r2SCAN shifted to the HSE06 gap predicts that Pb2ZrTiO6 (P4mm) has an optical absorption edge at 1 μm⁻¹ (direct transitions only) of 3.96 eV, a computed energy difference ΔE (absorption onset minus band gap) of 0.49 eV, an optical absorption edge at 10 μm⁻¹ (direct transitions only) of 4.44 eV, a direct-transition absorption coefficient α(589 nm) of 0.00 per μm and an ideal solar cell efficiency η (thickness L = 0.5 μm, direct absorption) of 0.0 %. r2SCAN shifted to the HSE06 gap gives AcZnSbO5 (C2/c) an optical absorption edge at 1 μm⁻¹ (direct transitions only) of 4.26 eV, a computed energy difference ΔE (absorption onset minus band gap) of 0.24 eV, an optical absorption edge at 10 μm⁻¹ (direct transitions only) of 5.15 eV, a direct-transition absorption coefficient α(589 nm) of 0.00 per μm and an ideal solar cell efficiency η (thickness L = 0.5 μm, direct absorption) of 0.0 %. r2SCAN+rVV10 shifted to the HSE06 gap gives C14H14F2N2NiO10S2 (P-1) an optical absorption edge at 1 μm⁻¹ (direct transitions only) of 4.40 eV, a computed energy difference ΔE (absorption onset minus band gap) of 0.10 eV, an optical absorption edge at 10 μm⁻¹ (direct transitions only) of 5.36 eV, a direct-transition absorption coefficient α(589 nm) of 0.00 per μm and an ideal solar cell efficiency η (thickness L = 0.5 μm, direct absorption) of 0.0 %. r2SCAN+rVV10 shifted to the HSE06 gap gives RbBiIn2Br6 (R3) an optical absorption edge at 1 μm⁻¹ (direct transitions only) of 3.19 eV, a computed energy difference ΔE (absorption onset minus band gap) of 0.05 eV, an optical absorption edge at 10 μm⁻¹ (direct transitions only) of 3.64 eV, a direct-transition absorption coefficient α(589 nm) of 0.00 per μm and an ideal solar cell efficiency η (thickness L = 0.5 μm, direct absorption) of 2.7 %. r2SCAN shifted to the HSE06 gap gives GdYCu2O4 (P-3m1) an optical absorption edge at 1 μm⁻¹ (direct transitions only) of 4.04 eV, a computed energy difference ΔE (absorption onset minus band gap) of 0.10 eV, an optical absorption edge at 10 μm⁻¹ (direct transitions only) of 4.08 eV, a direct-transition absorption coefficient α(589 nm) of 0.00 per μm and an ideal solar cell efficiency η (thickness L = 0.5 μm, direct absorption) of 0.0 %. r2SCAN shifted to the HSE06 gap gives KNaSeO4 (I-4) an optical absorption edge at 1 μm⁻¹ (direct transitions only) of 6.82 eV, a computed energy difference ΔE (absorption onset minus band gap) of 0.95 eV, an optical absorption edge at 10 μm⁻¹ (direct transitions only) of 7.09 eV, a direct-transition absorption coefficient α(589 nm) of 0.00 per μm and an ideal solar cell efficiency η (thickness L = 0.5 μm, direct absorption) of 0.0 %. r2SCAN shifted to the HSE06 gap gives Na2AcIO6 (P21/c) an optical absorption edge at 1 μm⁻¹ (direct transitions only) of 4.99 eV, a computed energy difference ΔE (absorption onset minus band gap) of 0.49 eV, an optical absorption edge at 10 μm⁻¹ (direct transitions only) of 5.79 eV, a direct-transition absorption coefficient α(589 nm) of 0.00 per μm and an ideal solar cell efficiency η (thickness L = 0.5 μm, direct absorption) of 0.0 %. r2SCAN shifted to the HSE06 gap predicts that Ca2AlRhO5 (Cmc21) has an optical absorption edge at 1 μm⁻¹ (direct transitions only) of 3.54 eV, a computed energy difference ΔE (absorption onset minus band gap) of 0.08 eV, an optical absorption edge at 10 μm⁻¹ (direct transitions only) of 3.84 eV, a direct-transition absorption coefficient α(589 nm) of 0.00 per μm and an ideal solar cell efficiency η (thickness L = 0.5 μm, direct absorption) of 1.1 %.